{"formula": "Al₃Ga₄InMn₄", "sg": "Imm2", "xc": "MACE-MPA-0 (machine-learned potential)", "K_0 [GPa]": 80}